DFT results

Task: estimate the MACE-MPA-0+D3(BJ) (machine-learned potential) result for Mg2GeO4 (0 1 0) [Pbam, #55] (d_slab = 9.0 Å).
Answer: surface energy σ 1.60 J/m2

Task: estimate the BLYP result for YPt2Si (1 0 0) [Pnma, #62] (d_slab = 3.6 Å) (remark: doubtful: it includes the strain energy of another functional's geometry).
Answer: surface energy σ 1.17 J/m2

Q: What does HSE06 give for HfNiGe (1 0 0) [Pnma, #62] (d_slab = 6.4 Å) (remark: doubtful: it includes the strain energy of another functional's geometry)?
A: The surface energy σ is 2.44 J/m2.

Task: estimate the PET-OMAD-S (machine-learned potential) result for wurtzite CuH (11-20) (d_slab = 8.5 Å).
Answer: surface energy σ 0.49 J/m2

Task: estimate the r2SCAN result for GaSb (1 0 0) [I-4m2, #119] (d_slab = 5.5 Å).
Answer: surface energy σ 0.21 J/m2

Q: What does HISS give for SrZnO2 (10-10) [P3121, #152] (d_slab = 6.5 Å) (remark: doubtful: it includes the strain energy of another functional's geometry)?
A: The surface energy σ is 1.02 J/m2.

Q: What does HSE06 give for the (100) surface of Ba2TaS2Se2 [I4/mmm] (9.5 Å film) (remark: doubtful: it includes the strain energy of another functional's geometry)?
A: The surface energy σ is 0.47 J/m2.

Q: What does r2SCAN+SOC give for Cd6SSe4Te (1 0 0) [C2, #5] (d_slab = 19.4 Å) (remark: doubtful: it includes the strain energy of another functional's geometry)?
A: The surface energy σ is 0.36 J/m2.

Task: estimate the r2SCAN+rVV10 result for Ca2AsI (11-20) [R-3m, #166] (d_slab = 8.7 Å).
Answer: surface energy σ 0.84 J/m2

Q: What does r2SCAN give for RhPd4Ni4 (1 0 0) [I4/mmm, #139] (d_slab = 7.9 Å)?
A: The surface energy σ is 1.89 J/m2.

Task: estimate the PBEsol result for Bi2O2S (0 0 1) [Pnnm, #58] (d_slab = 5.7 Å).
Answer: surface energy σ 0.88 J/m2

Q: What does PBEsol give for Au7CuAl2 (1 0 0) [I4/mmm, #139] (d_slab = 8.3 Å)?
A: The surface energy σ is 1.05 J/m2.

Q: What does PBEsol give for LaAgGa2Al (1 0 0) [I-4m2, #119] (d_slab = 8.5 Å)?
A: The surface energy σ is 1.34 J/m2.

Task: estimate the PET-MAD-S 1.6 (machine-learned potential) result for Hf2Au3Cu (1 1 0) [P4mm, #99] (d_slab = 4.9 Å).
Answer: surface energy σ 1.34 J/m2

Task: estimate the HSE06 result for the (111) surface of YbSn3 [Pm-3m] (10.7 Å film) (remark: doubtful: it includes the strain energy of another functional's geometry).
Answer: surface energy σ 0.51 J/m2

Q: What does MS-B86bl give for the (100) surface of Ti2Ni2Al [P4/mbm] (13.4 Å film) (remark: doubtful: it includes the strain energy of another functional's geometry)?
A: The surface energy σ is 2.45 J/m2.

Task: estimate the PBEsol result for the (110) surface of PtNi2CuAl4 [P4mm] (6.2 Å film).
Answer: surface energy σ 1.50 J/m2

Task: estimate the r2SCAN+D3(BJ) result for SrZn2 (10-10) [P63/mmc, #194] (d_slab = 10.0 Å).
Answer: surface energy σ 0.74 J/m2

Q: What does r2SCAN give for the (10-11) surface of Ca5Pb3 [P63/mcm] (10.4 Å film)?
A: The surface energy σ is 0.61 J/m2.

Q: What does PBEsol give for CaRhZn (0 1 0) [Pnma, #62] (d_slab = 6.6 Å)?
A: The surface energy σ is 1.11 J/m2.

Task: estimate the EAM (force field) result for Co2NiCu2 (10-11) [R-3m, #166] (d_slab = 8.5 Å).
Answer: surface energy σ 1.98 J/m2

Task: estimate the BEEF-vdW result for LaNiSiN (1 0 0) [P4/nmm, #129] (d_slab = 9.5 Å) (remark: doubtful: it includes the strain energy of another functional's geometry).
Answer: surface energy σ 1.53 J/m2

Q: What does r2SCAN give for Ta7Fe6 (10-11) [R-3m, #166] (d_slab = 4.2 Å) (remark: doubtful)?
A: The surface energy σ is 2.99 J/m2.

Q: What does PET-OMAD-S (machine-learned potential) give for AgCu4 (1 1 0) [P4/nmm, #129] (d_slab = 7.6 Å)?
A: The surface energy σ is 1.58 J/m2.